Calculated properties

compound	space group	case	method	result	measured
MgCd2ZnTe4	Pm	at 1.5 GPa	r2SCAN meta-GGA	lattice constant a 7.780 Å; lattice constant b 4.486 Å; lattice constant c 7.794 Å; density 5.342 g/cm³; mean distance to the nearest neighbour 2.706 Å; shortest distance from Zn to its first shell of neighbours 2.643 Å	-
hexagonal SnSiC₂	P6₃mc	-0.75% [112̄0] uniaxial strain	DFT (PBEsol)	lattice constant a 3.319 Å; lattice constant c 10.93 Å; density 5.464 g/cm³; mean distance to the nearest neighbour 1.948 Å; shortest distance from Sn to its first shell of neighbours 2.092 Å; longest distance from Sn to its first shell of neighbours 2.194 Å	-
MgZrRuIn	P4mm	-1.5% uniaxial strain along [110]	DFT (PBEsol)	lattice constant a 3.248 Å; lattice constant c 7.090 Å; density 7.359 g/cm³; mean distance to the nearest neighbour 2.786 Å; shortest distance from Ru to its first shell of neighbours 2.685 Å; longest distance from Ru to its first shell of neighbours 2.797 Å	-
rock salt VN	-	-	DFT (PBE)	lattice constant a 4.118 Å; density 6.178 g/cm³; mean distance to the nearest neighbour 2.059 Å; shortest distance from V to another atom 2.059 Å	a = 4.139 Å (face centred cubic), density 6.13 g/cm³ (rock-salt (B1), theoretical density from lattice constant)
orthorhombic TiGeSi	F222	-3% [001] uniaxial strain	DFT (PBE)	lattice constant a 4.984 Å; lattice constant b 8.496 Å; lattice constant c 8.439 Å; density 5.524 g/cm³; mean distance to the nearest neighbour 2.549 Å; shortest distance from Ti to its first shell of neighbours 2.546 Å	-
cubic NiHg₄	Im3̄m	under 4.5 GPa pressure	r2SCAN meta-GGA	lattice constant a 5.984 Å; density 13.35 g/cm³; mean distance to the nearest neighbour 2.591 Å; shortest distance from Ni to its first shell of neighbours 2.591 Å; longest distance from Ni to its first shell of neighbours 2.591 Å; change in volume -5.517 %	NiHg4 (bcc, Im-3m) at ambient pressure: a = 6.016 Å
trigonal PbZnSe₂	P3m1	under 2 GPa pressure	r2SCAN meta-GGA	lattice constant a 4.014 Å; lattice constant c 8.139 Å; density 6.296 g/cm³; mean distance to the nearest neighbour 2.545 Å	-
orthorhombic Fe₄STe₃	Pmm2	-	PBE+D3(BJ)	lattice constant a 3.556 Å; lattice constant b 7.120 Å; lattice constant c 6.066 Å; density 6.901 g/cm³; mean distance to the nearest neighbour 2.397 Å; shortest distance from Fe to another atom 2.237 Å	-